At the r2SCAN level, Cu5Si3 [P2_1/m, No. 11] shows a density of 6.29 g/cm³, an energy above competing phases of 48 meV/atom, a cohesive energy of 4.20 eV/atom and a states at Fermi level of 0.24 per eV per atom.

At the r2SCAN level, AuBiO2 [C2/m, No. 12] shows a shear modulus of 18 GPa and a Young's modulus of 47 GPa.